- BaLaAu₄ in P6/mmm, hexagonal, (11-20) facet, thickness t = 7.1 Å: HSE (remark: doubtful) WF 3.4 eV
- CaPtH₄ in Immm, orthorhombic, (110) facet, thickness t = 12.0 Å: HSE CBM depth below vacuum 3.5 eV
- ordered MoS₀.₅Te₁.₅ in C2/m, monoclinic: rVV10 formation enthalpy -0.3 eV atom⁻¹
- MgAg₂SnTe₄ in I-4, tetragonal, Cu(Ag) (site 2 of 2), 1 out of 8: BLYP (remark: doubtful: it includes the strain energy of another functional's geometry) substitution energy 0.2 eV
- YbNi₂Ge₂ in I4/mmm, tetragonal: GGA-PBEsol (remark: doubtful: the average over energy may be far from the value at the Fermi level itself, and can even change the other way) electronic density of states near the Fermi level (within about 0.4 eV) 2.656 states/eV per atom
- Ni2PtF8 in C2/m: r2SCAN+rVV10 (remark: not the ground state; doubtful) electron effective mass m* 1.95 m0
- AuGaBrI₃ in P1, triclinic: r2SCAN+D3(BJ) formation enthalpy -0.7 eV atom⁻¹
- Mn₂Bi₃, slab cut parallel to the (0001) plane, ca. 9 Å thick, outermost manganese exchanged for titanium: r²SCAN (remark: doubtful) WF 3.5 eV
- wolframite-type ZnMoO₄, Se(Zn), 1 out of 4: r2SCAN+D3(BJ) calculated energy gap between occupied and unoccupied states 0.596 eV
- ordered W₀.₅Mo₀.₅Ge₂ in P4/mmm, tetragonal, (110) facet, thickness t = 7.0 Å: HSEsol (remark: doubtful: it includes the strain energy of another functional's geometry) surface energy 2.2 J/m^2
- ordered In₀.₅Al₀.₅N in Pna2₁, orthorhombic: HSE average volume per atom 13 A^3/atom
- Ti₆Al₂N in Fm-3m, cubic: GGA-PBEsol unit-cell parameter a 8.103 Å
- Ti₂Al in P-62m, hexagonal, (10-10) facet, thickness t = 13.0 Å: r2SCAN+D3(BJ)-ATM WF 3.4 eV
- K₂SO₃ in P-3m1, trigonal, N(O), 1 out of 18: LDA (remark: doubtful: it includes the strain energy of another functional's geometry) substitution energy 4.4 eV
- MgV₄S₈ in F-43m, cubic, (001) facet, thickness t = 4.9 Å: r²SCAN calculated band-gap energy 0.0 eV
- YbNi₂B₂C in I4/mmm, tetragonal, Ge(C), 1 out of 5: GGA-PBEsol electronic density of states near the Fermi level (within about 0.4 eV) 1.552 states/eV per atom